Computed values

OsOF2⁺ + F dissociation pathway of isolated OsOF3⁺ by ωB97M-V//ωB97X-D3(BJ) (remark: not checked against measurements) -> dissociation energy at 0 K 2.75 eV
dissociation of adsorbed SiH3I into SiH3* and I* on Si-terminated NbSi2(10-12) by harmonic transition-state theory on rev-vdW-DF2 (remark: this method missed its lab check on barriers; it probably has a faster way to split) -> log10 of the forward rate constant in s⁻¹ (200 °C) 10.5, log10 of the forward rate constant in s⁻¹ (300 °C) 10.8, log10 of the forward rate constant in s⁻¹ (400 °C) 11.0, log10 of the backward rate constant in s⁻¹ (300 °C, per site at unit coverages) -0.7, log10 of the reaction probability per collision from the gas (300 °C) -0.8
Si-doped polar orthorhombic (Pca2_1) HfO2 with Si on 6.25% of the cation sites and uncompensated vacancies on 1.56% of the O sites, fully relaxed at zero stress, one Hf30Si2O63 special quasirandom structure, uniform switching path that exchanges the polar and spacer layers by PBEsol (remark: the same calculation in r2SCAN+rVV10 missed its lab check; another path to the same state is lower; real films switch at far lower fields) -> intrinsic coercive field from the path's steepest slope (forward) 12.8 MV/cm, intrinsic coercive field from the path's steepest slope (backward) 9.0 MV/cm
Cl-terminated Si(001)-(2×1) under −1.5% biaxial strain, reaction H2(g) + Cl* → H* + HCl(g) (exchange with a surface group; the two bonds swap partners) at a surface Si atom, cell cross-section 2.29 nm² parallel to the surface by rev-vdW-DF2//r2SCAN+rVV10 (remark: not checked against measurements) -> adsorption energy before reaction (negative if bound) -0.04 eV, reaction energy (from the separated reactants to the separated products) 0.75 eV, reaction energy (from the separated reactants to the adsorbed products, before desorption) 0.61 eV, desorption energy of the gaseous product 0.14 eV